one iridium atom on free-standing monolayer 1H-WSe2 with oxygen in place of one selenium of the upper face / HSE06+rVV10 on r2SCAN+rVV10 geometries (remark: the same calculation in r2SCAN+rVV10 missed its lab check) / binding energy at the most stable site, relative to the free atom (positive = bound): 2.95 eV / energy relative to an adatom on the pristine sheet at its deepest site: -0.44 eV
non-crystalline In–Ga–Zn oxide with [In]:[Ga]:[Zn] = 2:1:1, O atom (bonded to 2 In and 1 Ga; 3.15 Å from the defect) at interstitial H (charge +1; as a hydroxyl; nearest metals Zn at 2.5 Å, In at 2.6 Å, In at 2.7 Å, In at 2.9 Å and In at 3.2 Å) / r²SCAN (remark: such values missed their lab check; a learned potential made the glass) / ¹⁷O QCC (C_Q): 4.43 MHz / asymmetry parameter of the nuclear quadrupole interaction: 0.61
amorphous SiO2 surface with 4.1 OH groups per nm², band of the O-H stretch of hydrogen-bonded OH bonded to Si (the 2nd highest in wavenumber of 3 such; one mode per cell) at the reacting site before the step O-H* + SiMe3Cl → O-SiMe3* + HCl, cell area 1.5 nm² / rev-vdW-DF2 (remark: such values missed their lab check in r2SCAN+rVV10; one small patch, and a learned potential made the glass) / harmonic vibrational frequency: 3444 1/cm
electron-induced dipolar dissociation of gaseous RhI(CO)2 into I⁻ and Rh(CO)2⁺ / r2SCAN-D4//ωB97X-D3(BJ) (remark: not checked against measurements; a ground state's spin is unsure) / thermochemical reaction threshold ΔE(0 K): 7.75 eV
bare W(110), reaction Hf(MeCp)2Me(OMe) → Hf(MeCp)2(OMe)* + Me* (Hf(MeCp)2Me(OMe) = methoxo(methyl)bis(methylcyclopentadienyl)hafnium) at a full inhibitor layer of acetic acid (bound by AcOH → C2H3O2* + ½ H2; 7.4 per nm²), 1.48 nm² cell, gas at 10 Pa / transition-state theory on optB88-vdW//r2SCAN+rVV10 (remark: not checked against measurements; from a constrained structure, not a true saddle; its electronic state is in doubt; the final products' energy is unknown; with estimated vibrations) / log₁₀ of the net reaction rate per surface site (s⁻¹) at 150 °C, side reactions ignored: -78.8 / log₁₀ of the net reaction rate per surface site (s⁻¹) at 250 °C, side reactions ignored: -64.8 / log₁₀ of the net reaction rate per surface site (s⁻¹) at 350 °C, side reactions ignored: -55.2
LaF3(0001), reaction La* + 3 F* + SiCl4(g) → La vacancy + LaF2Cl(g) + SiFCl3(g) at a top La atom (originally bonded to 9 F), 1.33 nm² surface cell / r2SCAN+rVV10 (remark: this method missed its lab check on which materials etch) / overall energy of reaction per atom etched: 5.76 eV
gas-phase reaction SiHMe(OEt)2 + NH3 → SiMe(NH2)(OEt)2 + H2 / transition-state theory on r2SCAN-D4//PBE0-D3(BJ) (remark: not checked against measurements; the barrier from the reactants' complex may be much higher) / log10 of the pseudo-first-order rate constant in s⁻¹ at 100 Pa of co-reactant and 200 °C: -13.0 / log10 of the pseudo-first-order rate constant in s⁻¹ at 100 Pa of co-reactant and 300 °C: -10.4 / log10 of the pseudo-first-order rate constant in s⁻¹ at 100 Pa of co-reactant and 400 °C: -8.6
gas-phase dissociative electron attachment e⁻ + CH2=CF → CF + CH2⁻, parent molecule: 1-fluorovinyl radical / CCSD(T)//ωB97X-D3(BJ) (remark: not checked against measurements) / thermochemical reaction threshold ΔE(0 K): 4.66 eV